Simulation summary

| crystal | case | theory | remark | result |
|---|---|---|---|---|
| amorphous In-Ga mixed oxide with a molar In-to-Ga ratio of 1:2 | Ga atom (bonded to 5 O; 3.85 Å from the defect) at an O vacancy (charge +2; the missing O was bonded to 2 In and 1 Ga; nearest metals Ga at 2.1 Å, In at 2.2 Å, In at 2.4 Å, Ga at 2.9 Å and Ga at 3.4 Å) | HSE06 on r2SCAN geometries | such values missed their lab check; a learned potential made the glass | quadrupole coupling C_Q of ⁷¹Ga -21.5 MHz |
| amorphous InGaZnO_x (In/Ga/Zn molar ratio 1/4/1) | Ga atom (bonded to 5 O; 3.85 Å from the defect) at an O vacancy (charge 0; the missing O was bonded to 1 In, 1 Ga and 2 Zn; nearest metals Zn at 1.7 Å, In at 1.7 Å, Zn at 1.8 Å, Ga at 2.4 Å and Ga at 3.6 Å) | LAK on r2SCAN geometries | such values missed their lab check; a learned potential made the glass | quadrupole coupling C_Q of ⁷¹Ga 14.8 MHz |
| amorphous Ga-Zn mixed oxide with a molar Ga-to-Zn ratio of 5:1 | Ga atom (bonded to 5 O; 3.25 Å from the defect) at an O vacancy (charge +2; the missing O was bonded to 3 Ga; nearest metals Ga at 1.6 Å, Ga at 2.2 Å, Ga at 2.6 Å, Ga at 3.3 Å and Ga at 3.4 Å) | DFT (r2SCAN) | such values missed their lab check; a learned potential made the glass; includes a lasting rearrangement of the glass | quadrupole coupling C_Q of ⁷¹Ga -26.6 MHz; field-gradient asymmetry η 0.58 |
| amorphous In-Ga mixed oxide with a molar In-to-Ga ratio of 1:5 | Ga atom (bonded to 4 O at 1.79 to 1.87 Å), quenched structure 8, no defects | LAK on r2SCAN geometries | such values missed their lab check; a learned potential made the glass | quadrupole coupling C_Q of ⁷¹Ga -26.8 MHz |
| amorphous Ga-Zn mixed oxide with a molar Ga-to-Zn ratio of 2:1 | Ga atom (bonded to 4 O; 3.44 Å from the defect) at an O vacancy with one H 3.4 Å away (charge +1; as H on metal; the missing O was bonded to 2 Ga and 1 Zn; the metals nearest to the vacant site are Ga at 1.7 Å, Ga at 2.0 Å, Zn at 2.1 Å, Ga at 3.3 Å and Zn at 3.4 Å) | DFT (r2SCAN) | such values missed their lab check; a learned potential made the glass | quadrupole coupling C_Q of ⁷¹Ga 15.3 MHz; field-gradient asymmetry η 0.47 |